{"compound": "4H-SiC with SiO2 films on its polar faces", "system": "Si atom (bonded to 3 C at 1.84 to 1.85 Å and 1 F at 1.84 Å; bonded to the added F; 0.9 Å into the 4H-SiC from the interface at the Si face (0001) of 4H-SiC) at an O vacancy with added F (charge +1; 0.9 Å into the amorphous SiO2 from the interface at the Si face (0001) of 4H-SiC) in a stack", "method": "HSE06 ΔSCF", "remark": "atoms' shifts narrowly missed their lab check; one small model of the interface; the frozen core made Si's shifts 12% too large in test molecules", "Si 2p binding energy shift with respect to the average in the interior of defect-free 4H-SiC [eV]": 1.97}
{"compound": "reaction Ir(cod)(Cp)* → Ir(cod)* + (Cp)* on Ir(111) precovered with 5.6 NH per nm²", "system": "1.61 nm² cell, cod: 1,5-cyclooctadiene", "method": "rev-vdW-DF2", "remark": "the layer has a lower arrangement that the search missed; the search may have missed a lower arrangement of the layer; the saddle is mainly another motion than the bond's breaking", "Ir-C separation at the saddle point for the dissociating bond [Å]": 2.27, "TS imaginary mode frequency with a frozen slab (absolute value) [cm^-1]": 59, "net QTAIM charge on the adsorbate in the transition state [e]": -0.05, "zero-point energy correction to the forward activation energy [eV]": -0.15}
{"compound": "beta-Ga2O3", "space_group": "C2/m", "system": "Mg–Mg complex (MgGa–MgGa), charge +1, spin 3/2, on the Ga site with 6 O at a mean 2.00 Å and the Ga site with 6 O at a mean 2.00 Å, about C1 symmetry, nucleus: O with 2 Ga at 1.90 Å and 1 Mg at 2.11 Å, 4.93 Å from the atom with the most spin", "method": "DFT-HSE06", "p contribution to the site's PAW-sphere spin magnetisation [electrons]": 0.540}
{"compound": "hydroxylated α-cristobalite SiO2(101) (single silanols, 4.9 OH/nm²)", "system": "band of the bend of OH bonded to Si (the higher in wavenumber of 2 such; one mode per cell) at the reacting site after the step O-H* + SiMe3(OMe) → O-SiMe2(OMe)* + CH4, 1.6 nm² cell", "method": "rev-vdW-DF2", "remark": "such values missed their lab check in r2SCAN+rVV10; the product may have lower forms", "harmonic frequency [cm^-1]": 1067}
{"compound": "2H-AlN", "system": "Mo at the Al position (MoAl), charge 0, spin 1/2, about Cs symmetry, nucleus: Al with 4 N at 1.88 to 1.89 Å, 3.13 Å from the atom with the most spin, mean of 2 alike", "method": "DFT-HSE06", "remark": "the ground state is unsure; the isotropic part lacks core polarization", "²⁷Al isotropic hyperfine coupling constant [MHz]": 16.6, "axial part b of the aluminum-27 hyperfine interaction (A∥ = A_iso + 2b) [MHz]": 1.57}
{"compound": "indium gallium oxide (amorphous, 2 In per 1 Ga)", "system": "In atom (bonded to 4 O; 3.56 Å from the defect) at an O vacancy with one H 2.6 Å away (charge -1; as H on metal; the missing O was bonded to 3 In and 1 Ga; the metals nearest to the vacant site are In at 1.7 Å, Ga at 2.2 Å, In at 2.2 Å, Ga at 2.5 Å and Ga at 3.5 Å)", "method": "DFT-r2SCAN", "remark": "such values missed their lab check, which had only other elements; a learned potential made the glass; metals trap two of the electrons, and in HSE06 such forms are almost never as stable as charge +1", "¹¹⁵In quadrupolar coupling constant C_Q [MHz]": 93, "quadrupolar asymmetry parameter ηQ": 0.87}
{"compound": "gas-phase TS for protolytic formation of W(OH)4F2 from W(OH)3F3 and H2O with release of HF", "system": "singlet path", "method": "ωB97X-D3(BJ)", "H···F separation in the nascent bond [Å]": 0.99, "Mayer bond order between the bond-forming H and F atoms": 0.78}
{"compound": "KTaO3", "space_group": "Pm-3m", "system": "cubic perovskite structure, in tension along [111], other stresses relaxed", "method": "DFT-r2SCAN", "small-strain Young's modulus [GPa]": 276}
{"compound": "pristine NiAl(110)", "system": "ordered monolayer of the amine C12H27N (R-NH2 → RNH2*, R = dodecyl), 3.46 molecules per nm², 2 per cell", "method": "r2SCAN+rVV10 on rev-vdW-DF2 geometries", "remark": "this kind of calculation missed its lab check; such changes were mostly too negative", "WF shift vs. uncoated substrate [eV]": -2.62}
{"compound": "rutile GeO2", "space_group": "P42/mnm", "system": "N–N complex (NO–NO), charge +1, spin 1/2, about C1 symmetry, nucleus: Ge with 5 O at 1.84 to 1.93 Å and 1 N at 1.93 Å, 1.93 Å from the atom with the most spin", "method": "PBEsol on HSE06 geometries", "remark": "this charge is never the stable one; the sign means little, as η is near 1", "⁷³Ge quadrupolar coupling constant [MHz]": -26.7}
{"compound": "the reaction Sc(MeCp)3* → Sc(cyclo[C(CH2)CHCHCHCH])(MeCp)2* + H* on Al/Sc-terminated Al3Sc(111) precovered with 3.4 C2H5 per nm²", "system": "2.03 nm² cell", "method": "optB88-vdW//rev-vdW-DF2", "remark": "the same calculation in rev-vdW-DF2 missed its lab check on clean surfaces' barriers; the surface itself rearranges; the layer rearranges into a higher form than its reference, and a lower one may exist; any barrier to entering the layer is left out", "transition-state energy referenced to the vapour-phase reactant [eV]": -0.01}
{"compound": "CaO (bulk)", "space_group": "Fm-3m", "system": "etch reaction CaO(s) + 2 HCl(g) + TMEDA(g) → CaCl2(TMEDA)(g) + H2O(g) (TMEDA = tetramethylethylenediamine)", "method": "r2SCAN+rVV10", "overall reaction energy per atom removed [eV]": -1.11}